DFT results

crystal, space group, case, method, remark, result
Bi4Te2Se, R-3m, -, SevenNet-0 (machine-learned potential), -, wavenumber of the lowest-lying optical phonon at the Brillouin zone centre (negative if imaginary) 13.86 cm^-1
SnGeSi4O12, C2, -, PBE, -, mean atomic volume 11.9 Å³/atom
RuNiSi4, C2/m, -, PET-OMat-S (machine-learned potential), without LO-TO splitting, highest-frequency Γ mode without LO–TO splitting 399 cm^-1
Mo3Co3SnGeSi2, Pm, -, PET-OMat-S (machine-learned potential), -, mean atomic volume 14.8 Å³/atom
Ca2SnHfO6, P4mm, -, PBE, -, mean atomic volume 13.9 Å³/atom
Ga6As2PSb3, P31m, -, r2SCAN, -, E_form -0.29 eV per atom
cubic SrF2, -, "(110) surface plane, 4.1 Å thin film", r2SCAN, -, conduction band minimum below the vacuum level 0.73 eV
In6GaP2As5, Cm, "neutral interstitial arsenic, 42-atom supercell", PBEsol, -, calculated occupied-unoccupied gap 0.000 eV